DFT results

* one tin atom on an unsupported 1T-TiS2 monolayer with two sulfur vacancies, one on each side, at the closest possible distance: RPBE on r2SCAN+rVV10 geometries (remark: not checked against measurements; the empty opening is metastable) barrier to pass through the sheet from where it lands 1.64 eV, barrier to pass through the sheet from its deepest site 1.73 eV
* reaction Ru(C6H6)* → Ru* + C6H6* on Ru/Si-terminated CsCl-type RuSi(110): optB88-vdW//rev-vdW-DF2 (remark: this method puts whole depositions too far uphill) reaction energy (each species adsorbed separately) 1.63 eV
* amorphous Al2O3 film on amorphous InGaZn4O7, O atom (bonded to 1 Al at 1.74 Å and 2 In at 2.09 to 2.14 Å; 2.3 Å into the amorphous InGaZn4O7 from the interface) in a stack: HSE06 ΔSCF (remark: atoms' shifts narrowly missed their lab check; one small model of the interface) core-level O 1s binding-energy shift (relative to the mean line inside the amorphous InGaZn4O7) 0.01 eV
* an isolated pair of neutral Li and Sr atoms, lowest electronic state found, relative to the separate atoms: scalar-relativistic MP2 (remark: not checked against measurements; less sure, as one determinant describes the pair poorly) interaction energy (1.3 Å apart) 13.52 eV, interaction energy (1.4 Å apart) 10.04 eV, interaction energy (1.5 Å apart) 7.662 eV, interaction energy (1.6 Å apart) 6.020 eV
* a-SiO2 with 4.1 Si-CH3 groups/nm², etch step (*O)2Si(CH3)2 + HF(g) + HF(g) → (*O)2SiF(CH3) + CH4(g) + HF(g) (HF replacing CH3, with a second HF as the proton's relay), Si center, neighbors before reaction O (1.64 Å), O (1.65 Å), C (1.84 Å) and C (1.85 Å), scission of the 1.85 Å bond, 1.45 nm² cell: transition-state theory on RPBE//r2SCAN+rVV10 (remark: r2SCAN+rVV10 missed its lab check on barriers; may include the release of crowding strain; one patch of a glass that a learned potential made; one site of one small amorphous model) log10 of the rate constant of crossing the barrier in s⁻¹ (from the adsorbed state, 25 °C) -24.4, log10 of the rate constant of crossing the barrier in s⁻¹ (from the adsorbed state, 250 °C) -8.9, log10 of the rate constant of crossing the barrier in s⁻¹ (from the adsorbed state, 600 °C) -0.8
* wurtzite aluminum nitride, C_N center, total magnetization (μB): 2 for q = +1, 1 for q = 0: r²SCAN (remark: such values missed their lab check) effective phonon energy (charge +1, along the +1/0 configuration coordinate) 47 meV, relaxation energy (charge 0, from the geometry of charge +1) 0.70 eV, Huang Rhys factor (charge 0, from the geometry of charge +1) 11, effective phonon energy (charge 0, along the +1/0 configuration coordinate) 56 meV, emission width at 0 K (electron capture at charge +1) 0.52 eV
* silicon-I, (C_i–O_i) defect complex, charge +1, spin 1/2, about Cs symmetry, nucleus: Si with 4 Si at 2.32 to 2.36 Å, 3.42 Å from the atom with the most spin, mean of 2 alike: HSE (remark: sensitive to the k-mesh; rough, as it's sensitive to the k-mesh; the isotropic part lacks core polarization) isotropic ²⁹Si hyperfine coupling a -26.2 MHz, axial ²⁹Si hyperfine coupling b (A∥ = a + 2b) -5.37 MHz
* amorphous InGaZnO4 of low density (4.75 g/cm³), O atom (bonded to 2 In and 1 Ga; to 3 In and 1 Ga without the defect; 3.15 Å from the defect) at an O vacancy holding two H (charge 0; as two H on metals; the missing O was bonded to 2 In, 1 Ga and 1 Zn; nearest metals Zn at 2.0 Å, Ga at 2.4 Å, In at 2.5 Å, In at 2.5 Å and Ga at 3.3 Å): HSE06 on r2SCAN geometries (remark: such values missed their lab check; a learned potential made the glass) quadrupole coupling C_Q of ¹⁷O 1.92 MHz
* Si2ON2 (Cmc21), Se on N's site: HSE (remark: the host's gap may be too narrow; this method missed its lab check) transition level above valence band (+1/-1) 4.24 eV, transition level below conduction band (+1/-1) 2.36 eV, transition level above valence band (-1/-3) 5.76 eV, transition level below conduction band (-1/-3) 0.83 eV
* the reaction cyclo[CCHCHCHCH]* → CHCHCHCCH* on Hf/N-terminated HfN(100): harmonic transition-state theory on RPBE//rev-vdW-DF2 (remark: the program warned about an electronic state) log10 of the forward rate constant in s⁻¹ (200 °C) -7.4, log10 of the forward rate constant in s⁻¹ (300 °C) -3.8, log10 of the forward rate constant in s⁻¹ (400 °C) -1.3, log10 of the backward rate constant in s⁻¹ (300 °C) 2.8
* amorphous Ga-Zn oxide (Ga:Zn = 5:1), O atom (bonded to 3 Ga; 3.29 Å from the defect) at an O vacancy (charge 0; the missing O was bonded to 3 Ga; nearest metals Ga at 1.6 Å, Ga at 1.6 Å, Ga at 2.3 Å, Ga at 3.3 Å and Ga at 3.7 Å): r²SCAN (remark: not checked against measurements; a learned potential made the glass; with the core hole its sign may differ) initial-state O 1s binding-energy shift (relative to its element's mean in the defect-free film) 0.28 eV, initial-state O 1s binding-energy shift (relative to the same atom without the defect) -0.28 eV
* Al vacancy on Al-terminated A15 Mo3Al(210), unreconstructed surface, lowest-energy termination: GGA-PBEsol (remark: the same calculation in r2SCAN missed its lab check on pure metals' adatoms; this ideal face wouldn't be stable in equilibrium) migration barrier (along [001]) 1.90 eV, activation energy of diffusion, formation plus migration (along [001], stoichiometric crystal at 300 °C) 3.10 eV
* gas-phase oxidative addition Ru(C2H5)Cp(CO) + Si2H6 → Ru(C2H5)(SiH3)2Cp(CO): ωB97M-V//ωB97X-D3(BJ) (remark: this method missed its lab check on transition metals' reaction enthalpies; the bond is only partly broken in the product) reaction enthalpy at 298 K -121.0 kJ/mol, Gibbs energy of reaction at 100 °C and 1 bar -52.5 kJ/mol, Gibbs energy of reaction at 200 °C and 1 bar -33.8 kJ/mol, Gibbs energy of reaction at 300 °C and 1 bar -15.3 kJ/mol, Gibbs energy of reaction at 400 °C and 1 bar 3.2 kJ/mol
* gaseous GeF2Br, name: bromodifluorogermyl radical: CCSD(T)//ωB97X-D3(BJ) (remark: not checked against measurements) vertical ionization energy 10.30 eV, adiabatic ionization energy 9.11 eV, vertical electron affinity 3.03 eV, adiabatic electron affinity 3.82 eV, anion vertical detachment energy 4.46 eV
* amorphous InGaZnO_x (In/Ga/Zn molar ratio 2/3/1), In atom (bonded to 5 O; 2.93 Å from the defect) at interstitial H (charge +1; as a hydroxyl; nearest metals In at 2.7 Å, In at 2.8 Å, In at 2.9 Å, In at 2.9 Å and In at 3.0 Å): r²SCAN (remark: not checked against measurements; a learned potential made the glass; without the cell's charged background, about 0.2 eV higher per unit of positive charge; with the core hole its sign may differ) initial-state In 1s binding-energy shift (relative to its element's mean in the defect-free film) 0.17 eV, initial-state In 1s binding-energy shift (relative to the same atom without the defect) 0.11 eV
* anatase titanium dioxide (I4_1/amd), N_O center, charge state -1: r²SCAN (remark: such values missed their lab check) initial-state O 1s binding-energy shift from the perfect crystal (mean over 2 atoms 2.5 Å from the defect's centre) -0.12 eV, initial-state O 1s binding-energy shift from the perfect crystal (mean over 4 atoms 2.8 Å from the defect's centre) -0.08 eV, initial-state O 1s binding-energy shift from the perfect crystal (mean over 4 atoms 3.1 Å from the defect's centre) -0.11 eV, initial-state O 1s binding-energy shift from the perfect crystal (mean over 2 atoms 3.7 Å from the defect's centre) -0.05 eV, initial-state O 1s binding-energy shift from the perfect crystal (mean over 2 atoms 3.8 Å from the defect's centre) -0.19 eV, initial-state O 1s binding-energy shift from the perfect crystal (one atom 4.0 Å from the defect's centre) -0.19 eV
* H atom elimination from C2H5F upon gas-phase electron capture to leave the CH3CHF⁻ anion, parent molecule: fluoroethane: r2SCAN-D4//ωB97X-D3(BJ) (remark: not checked against measurements) thermochemical threshold energy at 0 K 4.08 eV
* Ru(10-15) with adsorbed cyclo-C(CC)CCHCHCHCH: r2SCAN+rVV10//rev-vdW-DF2 (remark: the same calculation in rev-vdW-DF2 missed its lab check) formation energy (against CH4(g) and H2(g)) 7.91 eV
* amorphous InGaZnO_x (In/Ga/Zn molar ratio 5/1/6), O atom (neighbours Zn at 1.89 Å (which has 4 O), Zn at 1.91 Å (4 O), Zn at 2.07 Å (3 O), In at 2.21 Å (7 O); 2.88 Å from the defect) at an O vacancy (charge 0; the missing O was bonded to 1 In and 3 Zn; nearest metals In at 1.5 Å, Zn at 1.5 Å, Zn at 2.4 Å, Zn at 2.9 Å and In at 3.5 Å): r²SCAN (remark: not checked against measurements; a learned potential made the glass; it may ionize in a larger cell; with the core hole its sign may differ) initial-state O 1s binding-energy shift (relative to its element's mean in the defect-free film) 0.04 eV, initial-state O 1s binding-energy shift (relative to the same atom without the defect) 0.71 eV
* 4H-silicon carbide, Zn_i center, μi = μi(pure element) for every species: rev-vdW-DF2 with HSE06 band edges (remark: a lower state may be missing; not checked against measurements) formation energy with Fermi level in mid gap 6.62 eV, most stable charge with Fermi level in mid gap 2 e
* [ReO4]⁻ in aqueous solution, tetrahedral, S = 0: ωB97M-V/SMD//B3LYP-D4 with no outer waters HOMO energy -10.834 eV, LUMO energy (may be a diffuse state) 0.705 eV, continuum solvation energy -248.2 kJ/mol, dipole moment (about the center of mass) 0.00 D
* alpha-Ti (P63/mmc), vacancy of Ti: r²SCAN (remark: the same calculation in PBEsol missed its lab check) lowest principal value of the elastic dipole (positive if it expands the crystal) -6.5 eV, middle principal value of the elastic dipole (positive if it expands the crystal) -4.0 eV, highest principal value of the elastic dipole (positive if it expands the crystal) -4.0 eV
* NiAl (Pm-3m), in compression along [111], other stresses relaxed: GGA-PBEsol (remark: past the first instability in r2SCAN) true compressive stress (at 12% compressive strain) 65.8 GPa, true compressive stress (at 14% compressive strain) 84.6 GPa, true compressive stress (at 16% compressive strain) 106.2 GPa, true compressive stress (at 18% compressive strain) 131.1 GPa, true compressive stress (at 20% compressive strain) 159.9 GPa, true compressive stress (at 22% compressive strain) 193.3 GPa
* hydroxylated m-HfO2(001) with 7.6 bridging OH groups per nm², reaction O-H* + O-Hf(NEtMe)3* → (O)2Hf(NEtMe)2* + HNEtMe (later ligand exchange; following O-H* + Hf(NEtMe)4 → O-Hf(NEtMe)3* + HNEtMe; the grafted Hf is bonded to two O and one OH of the surface), 1.06 nm² surface cell: rev-vdW-DF2//r2SCAN+rVV10 (remark: not checked against measurements) reaction energy (to the separated products) 0.34 eV, reaction energy (to the separated products, at the best site found) 0.27 eV, reaction energy (to the adsorbed products, before desorption) -0.76 eV, desorption energy of the gaseous product 1.10 eV
* RuAl (Pm-3m), step along [1-11] on the (110) surface, unreconstructed, one layer high, from the vicinal (6 5 -1) surface with terraces 13.4 Å wide: GGA-PBEsol (remark: such dipoles came out smaller than the few measured ones) step dipole moment per period (positive if it lowers the work function) 0.084 D
* zirconium nitride (Fm-3m), under uniaxial tension along [100], all other stress components relaxed: r²SCAN (remark: this method missed its lab check; in r2SCAN an instability sets in before the peak) ideal tensile strength (first peak of the true stress) 30.1 GPa, ratio of the ideal strength to the Young's modulus 0.061
* single Zr atom on defective monolayer h-BN (free-standing, single N vacancy): r2SCAN+rVV10 (remark: this method missed its lab check; a lower state that displaces an atom of the sheet isn't counted) binding energy (at its deepest site, against the free atom, positive if bound) 3.60 eV, energy relative to bulk Zr (at its deepest site) 2.36 eV, energy relative to an adatom on the pristine sheet (at its deepest site) -2.59 eV
* gas-phase bond fission of SnH3(OH) yielding SnH2(OH) + H: ωB97M-V//ωB97X-D3(BJ) (remark: not checked against measurements) bond dissociation energy at 0 K 3.14 eV
* rhodium (Fm-3m), free-standing (111) nanofilm (thickness 1.32 nm), conduction along [10-1] at 300 K, 6 atomic planes thick: RPBE on rescaled r2SCAN geometries (remark: not checked against measurements; functionals differ widely on its moments) ballistic conductance per width (Fermi level shifted by -0.2 eV) 33.9 G₀/nm, ballistic conductance per width (Fermi level shifted by -0.1 eV) 33.4 G₀/nm, ballistic conductance per width (Fermi level shifted by +0.1 eV) 30.1 G₀/nm, ballistic conductance per width (Fermi level shifted by +0.2 eV) 30.3 G₀/nm
* amorphous InGaO_x (In/Ga = 3/1), In atom (neighbours O at 2.09, 2.13, 2.19, 2.28, 2.36 and 2.38 Å; nearest metal In at 3.10 Å; 4.92 Å from the defect) at an O vacancy (charge +1; the missing O was bonded to 1 In and 2 Ga; nearest metals Ga at 1.7 Å, In at 2.1 Å, Ga at 2.1 Å, Ga at 3.2 Å and In at 3.2 Å): HSE06 on r2SCAN geometries (remark: not checked against measurements; a learned potential made the glass; this method's Ga and In couplings were 30 to 70% too small in two measured radicals; the isotropic part lacks core polarization; this form is never the stable one in HSE06) isotropic ¹¹⁵In hyperfine coupling 84.0 MHz, principal ¹¹⁵In hyperfine value (smallest in size) 82.0 MHz, principal ¹¹⁵In hyperfine value (middle in size) 82.0 MHz, principal ¹¹⁵In hyperfine value (largest in size) 89.0 MHz
* one Sb atom on a free-standing trigonal-prismatic (1H) MoS2 monolayer with two adjacent S top-bottom pairs missing, adsorption site, 77-atom periodic sheet: r2SCAN+rVV10 highest filled level relative to the vacuum (on the atom's side) -5.89 eV, lowest empty level relative to the vacuum (on the atom's side) -5.53 eV
* fluorine interstitial (F_i) in amorphous In-Ga oxide with In:Ga = 2:1, site where it relaxes to a fluoride ion in the -1 charge state, d(F–In) = 2.25, 2.25, 2.42 Å, EF = EC, μ_F = ½E(F2): r²SCAN (remark: a learned potential made the glass; not checked against measurements; one site in one model) formation energy (charge -1) -2.96 eV